{"compound": "clean Si(100)-p(2×2) with buckled dimers", "system": "surface Si atom (bonded to 3 Si, and to Pt of the adsorbate; 0.3 Å below the adsorbate-free surface's top heavy atom) beside reacted Pt(MeCp)Me3 (split into C8H13Pt (on Si) and CH3 (on Si)), coverage = 0.85/nm2", "method": "r2SCAN+rVV10", "remark": "other products may be lower", "shortest Si–Si bond [Å]": 2.34, "longest Si-Si bond distance [Å]": 2.43, "Si–Pt(ads) bond length [Å]": 2.37}